Computed values

an extra Na atom in organosilicate glass (SiCOH) with CH2 as a quarter of its bridges, charge 0, mean over cells' lowest sites by r2SCAN (remark: not checked against measurements; the glass is a bond-switching model; charge or spin leaves the guest in some cells) → solution energy (against bulk Na) 0.82 eV, solution energy (against a free Na atom) -0.26 eV
interstitial C at the asymmetric 35.4° grain boundary (1 -4 1)/(-11 -4 5) (Σ27) in fcc Rh, site ranked 67 of 129 from the most stable by a learned potential, 1.09 solute atoms per nm² by r2SCAN → shortest C-Rh distance 1.96 Å, Bader charge of the C solute -0.60 e, Voronoi volume of the C solute 8.1 Å³
pristine Ru(0001), inhibitor layer of 1,3-diisopropylimidazol-2-ylidene (bound by IiPr → C9H15N2* + ½ H2), 1.57 nm² supercell by r2SCAN+rVV10 (remark: this method missed its lab check on layers' densities and losses; its electronic state is in doubt) → reaction energy per added molecule (from 1.9 to 2.5 per nm²) 0.89 eV
amorphous In-Zn oxide (In:Zn = 1:3), In atom (bonded to 6 O at 2.13 to 2.32 Å), defect-free, quenched sample 3 by LAK on r2SCAN geometries (remark: such values missed their lab check, which had only other elements; a learned potential made the glass) → quadrupole coupling C_Q of ¹¹⁵In -165 MHz
complex of hydrogen with a Si dangling bond (back-bonded to 2 Si + 1 O) in the near-interface region of Al2O3 on Si(001), 0.6 Å below the upper Al2O3/Si(001) interface (interface 1), in the Si by HSE06 (remark: one site in one model; a lower structure may be missing; this method missed its lab check) → binding energy (positive if bound) relative to a free H atom (charge 0 before and after) 3.43 eV, binding energy (positive if bound) relative to a free H atom (Fermi level at the VBM of Si) 2.85 eV, binding energy (positive if bound) relative to a free H atom (Fermi level at mid-gap of Si) 3.41 eV, binding energy (positive if bound) relative to a free H atom (Fermi level at the CBM of Si) 3.24 eV
the gas-phase abstraction Al(CH3)2Cl + H → Al(CH2)(CH3)Cl + H2 by CCSD(T)//ωB97X-D3(BJ) (remark: the same calculation in ωB97M-V missed its lab check on activation energies) → activation enthalpy at 298 K (from separated reactants, doublet path) 31.5 kJ/mol
bare Mo(110) surface, C atom (bonded to 3 H and C; C-C 1.50 Å) of intact adsorbed acetone, adsorption density 0.89 nm⁻² by RPBE ΔSCF on r2SCAN+rVV10 geometries → core-level C 1s binding energy (from the Fermi level, calibrated to one measured line) 284.68 eV
TiSi2 (Fddd), free-standing 0.21 nm thick (001) film, with a the shortest axis and c the longest, 1 atomic layer by PBEsol on rescaled r2SCAN geometries (remark: not checked against measurements) → excess energy over the bulk crystal (0 K) 1.766 eV/atom, excess energy per nominal surface area (0 K) 2.17 J/m²